DFT results

DFT-r2SCAN predicts that interstitial H near the interface of Al2O3 on In-terminated InAs(001) (0.9 Å into the amorphous Al2O3 from interface 2, the lower cation-terminated (001) face of InAs against Al2O3, bonded to 1 O at charge +1, bonded to 1 Al at charge -1) (remark: one site in one model; one charge is only metastable; includes a wider rearrangement of the stack; not converged with the cell's size; its depth differs with its charge; the same calculation in HSE06 missed its lab check) has a transition level above valence band of InAs (+1/-1) of 1.24 eV.